PH$_{4}$Br (P4/nmm), nanosheet, thickness of 2 layers | PBEsol+D3(BJ) | electron band mass 0.72 m0
ordered PbSi$_{2.5}$Ge$_{1.5}$O$_{9}$ (Pm) | DFT (PBEsol) | electron band mass 0.85 m0
Bi3AsSe3 (P21/m) | r2SCAN meta-GGA | electron band mass 0.25 m0
YTlGeBr$_{6}$ (P312) | r²SCAN+SOC (remark: doubtful) | electron band mass 1.13 m0
NaYSSe (R3m) | DFT (PBEsol) | electron band mass 0.51 m0
In$_{5}$GaSe$_{3}$S$_{3}$ (Cm), nanosheet, thickness of 2 layers | r²SCAN+D3(BJ) | electron band mass 0.21 m0
BaHfAsPO$_{8}$ (Cm) | DFT (PBEsol) (remark: doubtful) | electron band mass 1.56 m0
RbCdInCl$_{6}$ (P312) | r²SCAN+SOC | electron band mass 0.67 m0
MgS2C2O6F6 (R-3) | r²SCAN+D3(BJ) | electron band mass 0.99 m0
Rb5AgAs2 (R-3m) | HSE06 hybrid DFT | electron band mass 0.19 m0
Al2Si2TeSe (P2/m) | rev-vdW-DF2 (remark: doubtful) | electron band mass 0.40 m0
ordered In$_{0.5}$Ga$_{0.5}$S$_{0.5}$Se$_{0.5}$ (Cm), nanosheet, thickness of 2 layers | rev-vdW-DF2 | electron band mass 0.34 m0
MgLi$_{2}$SiSe$_{3}$S (Cm) | TASK (remark: doubtful) | electron band mass 0.65 m0
CsHSe (P21/m) | r²SCAN+SOC | electron band mass 0.38 m0
Zn$_{2}$BiSbN$_{4}$ (Pmn2$_{1}$) | r2SCAN meta-GGA | electron band mass 0.72 m0
Li$_{2}$BeGeSe$_{4}$ (I-4) | HSE06 hybrid DFT | electron band mass 0.69 m0
ordered Mg$_{0.5}$Hg$_{0.5}$GaAlS$_{3}$Se (P1) | LAK | electron band mass 0.26 m0
Pb5S3Te2 (R-3m) | DFT-LDA (remark: doubtful) | electron band mass 0.12 m0
MgPb$_{2}$Sn$_{2}$Se$_{5}$ (Imm2) | r2SCAN meta-GGA (remark: doubtful: the gap is so narrow that the bands may be inverted) | electron band mass 0.19 m0
BaCaCdAs$_{2}$ (Cmc2$_{1}$) | r2SCAN meta-GGA | electron band mass 0.34 m0
Cs$_{2}$TlSb (P2$_{1}$/m) | r2SCAN meta-GGA | electron band mass 0.76 m0
ordered Cs$_{0.5}$Rb$_{0.5}$BrF (I4mm) | DFT (PBEsol) | electron band mass 1.13 m0
LaHS2 (P21/m) | optB88-vdW | electron band mass 1.80 m0
Na3TaS4 (I-42m) | DFT (PBEsol) | electron band mass 1.03 m0